Computed values

r2SCAN+rVV10 predicts that one Kr atom in amorphous SnO2 network (at one cell's bottleneck, in a ring of 5 Sn and 5 O atoms, centred 1.62 Å from the nearest atom of the undisturbed glass, closest contact Kr to O 2.47 Å, at the transition state) (remark: a learned potential made the glass; bonds of the glass change) has a QTAIM charge of Kr of 0.03 e, a largest single-atom displacement of the glass network of 1.98 Å, a glass strain energy of 3.63 eV and a strain energy still stored in the matrix after removal of the gas species of 1.06 eV.